W (Pm-3n, No. 223), A15 phase, under uniaxial tensile stress along [110] | DFT (r2SCAN) (remark: past the first instability in r2SCAN) | lateral strain ε_lat normal to the plane containing the load axis and [001] at 17.5% longitudinal tensile strain: -7.1 % | lateral strain ε_lat normal to the plane containing the load axis and [001] at 20% longitudinal tensile strain: -8.1 % | lateral strain ε_lat normal to the plane containing the load axis and [001] at 22.5% longitudinal tensile strain: -9.2 % | lateral strain ε_lat normal to the plane containing the load axis and [001] at 25% longitudinal tensile strain: -10.5 %
NbAl3 (I4/mmm, No. 139), D022 lattice held at a constant hydrostatic tension of 2 GPa and strained in tension along [001], other stresses relaxed, stress and strain counted from the hydrostatically loaded state | DFT (r2SCAN) | lateral strain in the [100] direction at 1% elongation: -0.1 % | lateral strain in the [100] direction at 2.5% elongation: -0.3 % | lateral strain in the [100] direction at 5% elongation: -0.5 % | lateral strain in the [100] direction at 7.5% elongation: -0.7 % | lateral strain in the [100] direction at 10% elongation: -0.8 % | lateral strain in the [100] direction at 12.5% elongation: -0.9 %
ZnO (P63mc), wurtzite structure, in tension along [2-1-13], other stresses relaxed | DFT (r2SCAN) | lateral strain ε_lat normal to the plane containing the load axis and [01-10] at 1% longitudinal tensile strain: -0.4 % | lateral strain ε_lat normal to the plane containing the load axis and [01-10] at 2.5% longitudinal tensile strain: -1.1 % | lateral strain ε_lat normal to the plane containing the load axis and [01-10] at 5% longitudinal tensile strain: -2.3 % | lateral strain ε_lat normal to the plane containing the load axis and [01-10] at 7.5% longitudinal tensile strain: -3.6 % | lateral strain ε_lat normal to the plane containing the load axis and [01-10] at 10% longitudinal tensile strain: -5.1 % | lateral strain ε_lat normal to the plane containing the load axis and [01-10] at 12.5% longitudinal tensile strain: -6.7 %
Ge (Fd-3m), ordered alloy with O on 1 of 16 Ge sites, neutral Ge15O cell of symmetry Imm2, in tension along [111], other stresses relaxed | DFT (r2SCAN) (remark: the cell distorts with no load, and only one orientation of that was followed) | lateral strain in the [01-1] direction at 15% elongation: -1.5 % | lateral strain in the [01-1] direction at 17.5% elongation: -1.6 % | lateral strain in the [01-1] direction at 20% elongation: -1.8 % | lateral strain in the [01-1] direction at 22.5% elongation: -1.7 %